## YNiGe2 (Cmcm), (001) surface, 6.2 Å film
r²SCAN results
work function: 4.19 eV

## Zr₂O(110) surface (Pnnm), film 11.4 angstroms in thickness
DFT-LDA results
work function: 3.61 eV

## WFe₂Ni(100) surface (I-4m2), film 5.4 angstroms in thickness
SOGGA results
work function: 4.69 eV

## La₃Ni₃Ge₂(010) surface (Cmcm), film 10.3 angstroms in thickness
BEEF-vdW results
work function: 2.61 eV

## MoRh(110) surface (P4/mmm), film 11.5 angstroms in thickness
HSE results
work function: 4.43 eV

## Cs3PtO4 (I4/mmm), (100) surface, 13.5 Å film
HSE results
work function: 4.50 eV

## MgPtAgGa(110) surface (F-43m), film 4.5 angstroms in thickness
MS-PBEl results
work function: 3.67 eV

## GdPtSi(100) surface (I4₁md), film 8.2 angstroms in thickness
r²SCAN results
work function: 3.67 eV

## Zr₆N₂O(001) surface (Pnnm), film 9.7 angstroms in thickness
HISS results
work function: 2.80 eV

## BaCaGe (Pnma), (100) surface, 8.5 Å film
GGA-PBEsol results
work function: 3.47 eV

## BaCu2In (R-3m), (11-20) surface, 4.5 Å film
GGA-PBEsol results
work function: 3.20 eV

## In3Se2S2 (C2/m), (010) surface, 3.9 Å film
TASK results
work function: 5.56 eV

## dizirconium carbide (Zr₂C), (001) film, around 9 Å in thickness
GGA-PBEsol results
work function: 3.55 eV

## VNbO4 (P-421m), (100) surface, 4.7 Å film
GGA-PBEsol results
work function: 5.06 eV

## ordered Mg₂In₂.₅Ga₀.₅, (001) film, ca. 14 Å thick, in the ordered crystal's own setting, outermost In sites occupied by Hg
HSE results
work function: 3.88 eV

## ScAgZn₂(110) surface (Fm-3m), film 4.5 angstroms in thickness
HSE12s results
work function: 3.93 eV